Simulation summary

Formula & Symmetry & System & Method & Result \\
\hline
Lu2RhNi3 & R-3m & - & vdW-DF-cx & formation energy from the elements -0.60 eV per atom \\
CdPtIn & F-43m, #216 & - & r²SCAN+rVV10+SOC & DOS near E$_F$ (about ±0.4 eV) 0.408 states/eV per atom \\
Ag$_{10}$InSn & C2/m, #12 & - & TM & DOS near E$_F$ (about ±0.4 eV) 0.280 states/eV per atom \\
ZrTiPd & P4/nmm, #129 & (001) in-plane biaxial strain of +0.8% & HSE06 & theoretical band gap 0.00 eV \\
ordered Si$_{0.5}$Ge$_{0.5}$Cl$_2$ & Pmn2$_1$, #31 & (100) in-plane biaxial strain of +2% & HISS & theoretical band gap 3.25 eV \\
SrPtSb & P6$_3$/mmc, #194 & - & HSE06 & DOS near E$_F$ (about ±0.2 eV) 0.595 states/eV per atom \\
Zn$_2$Hg$_4$Se$_5$Te & P3m1, #156 & - & r2SCAN & cell volume per atom 28.2 Å3/atom \\
Rb$_2$AuCuSe$_2$ & C2/m, #12 & under uniaxial strain of -1% in the [100] direction & PBEsol & cell volume per atom 33.4 Å3/atom \\